* non-crystalline In-Ga oxide of metal composition In:Ga = 1:5, Ga atom (neighbours O at 1.88, 1.90, 1.90, 1.99 and 2.07 Å; nearest metal Ga at 2.91 Å; 3.92 Å from the defect) at an O vacancy (charge +1; the missing O was bonded to 3 Ga; nearest metals Ga at 1.5 Å, Ga at 1.9 Å, Ga at 2.1 Å, Ga at 3.2 Å and Ga at 3.5 Å): r2SCAN (remark: not checked against measurements; a learned potential made the glass; this method's Ga and In couplings were 30 to 70% too small in two measured radicals; the isotropic part lacks core polarization; this form is never the stable one in HSE06) ⁶⁹Ga Fermi-contact hyperfine constant 41.5 MHz, ⁶⁹Ga hyperfine tensor principal component with the smallest absolute value 39.5 MHz, principal ⁶⁹Ga HFCC (middle in magnitude) 40.0 MHz, ⁶⁹Ga hyperfine tensor eigenvalue of greatest magnitude 45.0 MHz
* diamond cubic Si (Fd-3m), Mn on Si's site, charge -2, spin 5/2, about Td symmetry, nucleus: Si with 4 Si at 2.33 to 2.36 Å, 3.87 Å from the atom with the most spin, mean of 12 alike: PBEsol on HSE06 geometries (remark: rough, as it's sensitive to the k-mesh; the isotropic part lacks core polarization) isotropic HFCC of ²⁹Si -4.03 MHz, silicon-29 dipolar hyperfine coupling constant (A∥ − A_iso)/2 -0.30 MHz
* C (Fd-3m), ordered alloy with N on 1 of 16 C sites, neutral C15N cell of symmetry R3m, in shear on (111) along [11-2], other stresses relaxed: RPBE (remark: not checked against measurements; may be of another magnetic state; the cell distorts with no load, and only one orientation of that was followed; earlier instabilities weren't tested; the crystal gives way abruptly) theoretical strength in shear τth (first local maximum of the Cauchy stress) 29.5 GPa, shear strain (engineering) at peak stress 8.8 %
* amorphous InGaZnO_x (In/Ga/Zn molar ratio 3/1/1), O atom (bonded to 3 In and 1 Ga; 2.35 Å from the defect) at an O vacancy (charge +2; the missing O was bonded to 2 In, 1 Ga and 1 Zn; nearest metals Zn at 2.1 Å, In at 2.4 Å, Ga at 2.5 Å, In at 2.7 Å and Zn at 3.3 Å): HSE06 on r²SCAN geometries (remark: such values missed their lab check; a learned potential made the glass; includes a lasting rearrangement of the glass) ¹⁷O quadrupole coupling C_Q (eQV_zz/h) -3.33 MHz
* short-circuited Re(0001)/wurtzite AlN(0001)/Re(0001) capacitor, 8 cation planes thick, hcp Re strained to fit the film, abrupt single-domain model, planes counted from the interface that the polarization points away from: r²SCAN+rVV10 (remark: not checked against measurements) out-of-plane component of the cation–anion relative polar displacement for cation layer 1 0.58 Å, out-of-plane component of the cation–anion relative polar displacement for cation layer 2 0.59 Å, out-of-plane component of the cation–anion relative polar displacement for cation layer 3 0.59 Å, out-of-plane component of the cation–anion relative polar displacement for cation layer 4 0.59 Å, out-of-plane component of the cation–anion relative polar displacement for cation layer 5 0.59 Å, out-of-plane component of the cation–anion relative polar displacement for cation layer 6 0.59 Å
* aqueous CH4N5⁺, singlet, protonated at ring N ×2; ligand, in any protonation state: 5-aminotetrazolate: ωB97M-V/SMD//B3LYP-D4 with 12 explicit outer waters (remark: a structure keeps a stray imaginary mode) mean net charge of the outer water shell from IAO population analysis 0.27 e
* freestanding (-111)-oriented monoclinic HfO2 (P21/c) thin film with a thickness of 6 cation layers, 2×1 cell, bare, doped with 2 Al for Hf and 1 O vacancy per 87 Å² cell, dopants in the second cation layer: r²SCAN on r²SCAN+rVV10 geometries (remark: the same calculation in r2SCAN+rVV10 missed its lab check) segregation energy relative to the film center (negative = favorable) -0.179 eV per Al
* ZnF2 surface with (110) orientation, reaction Zn* + 2 F* + Al(CH3)3(g) → Zn vacancy + ZnF(CH3)(g) + AlF(CH3)2(g) at a top Zn atom (originally bonded to 5 F), 1.65 nm^2 surface supercell: HSE06-D3(BJ)//r²SCAN+rVV10 (remark: r2SCAN+rVV10 missed its lab check on which materials etch) overall reaction energy per atom removed 2.10 eV
* wurtzite AlN (P63mc, hexagonal), complex of Sc incorporated on the Al sublattice and a vacant Al site, lowest-energy state along the hop path: HSE06 (remark: a rival form or path lies close; not checked against measurements) relaxation volume for q = -3, EF at the VBM 12.2 Å³, trace of the relaxation volume tensor for q = -3, EF at the CBM -8.8 Å³
* unsupported (100) nanosheet comprising 6 cationic layers of antipolar Pbca-HfO2, Miller indices referred to a 10.0 × 5.2 × 5.0 Å cell, 2 H2O adsorbed per 26 Å² surface cell on each side: one-shot HSE06 on r²SCAN+rVV10 orbitals and geometries (remark: not checked against measurements) energy above the monoclinic bulk (space group P21/c), with H2O referenced to the free molecule at 0 K 48.6 meV per cation, total energy of the corresponding bulk phase relative to the bulk m-phase (P21/c) 56.9 meV per cation
* the gas-phase reaction Si(OMe)3(OEt) → Si(OMe)3 + OEt: r²SCAN-D4//PBE0-D3(BJ) (remark: not checked against measurements) bond dissociation enthalpy, ΔH_298 481.6 kJ/mol
* gaseous (tert-butylimido)tris(ethylmethylamido)tantalum (Ta(NtBu)(NEtMe)3), N atom (bonded to C and Ta), free molecule: r²SCAN ΔSCF on r²SCAN+rVV10 geometries (remark: its lab check passed, but lacked some of these elements) EB(N 1s) (E_vac = 0, calibrated to one experimental line) 401.55 eV, nitrogen 1s core-electron binding energy shift (ΔCEBE) from N bonded to 3 H in gaseous NH3 -3.97 eV, initial-state part of BE(N 1s) − BE(1s of N bonded to 3 H in NH3 gas) -1.02 eV, final-state contribution to the N 1s core-level shift relative to N bonded to 3 H in gas-phase NH3 -2.95 eV
* amorphous InGaZnO_x (In/Ga/Zn molar ratio 1/1/2), O atom (bonded to 2 In and 2 Zn; to 2 In and 1 Zn without the defect; 3.01 Å from the defect) at interstitial H (charge -1; as a hydroxyl; nearest metals Ga at 2.5 Å, In at 2.7 Å, Ga at 2.8 Å, In at 3.0 Å and Zn at 3.1 Å): r2SCAN (remark: not checked against measurements; a learned potential made the glass; the structure isn't a minimum in HSE06; metals trap two of the electrons, and in HSE06 such forms are almost never as stable as charge +1; includes a lasting rearrangement of the glass; without the cell's charged background, about 0.2 eV higher per unit of positive charge; with the core hole its sign may differ) initial-state O 1s core-level binding energy shift relative to the O average in the defect-free film -0.09 eV, initial-state ΔBE(O 1s) vs. the same atom without the defect 0.20 eV
* Rh(111) with adsorbed SiHCl: r²SCAN+rVV10//rev-vdW-DF2 (remark: the same calculation in rev-vdW-DF2 missed its lab check; the slab's lower magnetic state isn't used) energy of formation from SiH4(g), HCl(g) and H2(g) -2.94 eV
* RuI3 on Al-terminated RuAl(100): detailed balance with unit sticking on optB88-vdW//rev-vdW-DF2 (remark: the same calculation in rev-vdW-DF2 missed its lab check on binding energies; some starts fell apart, so it may be short-lived) log10 of the thermal desorption rate constant k_des in s⁻¹ at 200 °C -42.0, log10 of the thermal desorption rate constant k_des in s⁻¹ at 300 °C -31.5, log10 of the thermal desorption rate constant k_des in s⁻¹ at 400 °C -24.2
* gas-phase Ni(PF3)⁺ production via e⁻ + Ni(CO)(PF3) → Ni(PF3)⁺ + CO + 2e⁻: B2GP-PLYP-D3(BJ)//ωB97X-D3(BJ) (remark: not checked against measurements) minimum energy thermochemically required for the reaction at 0 K 10.48 eV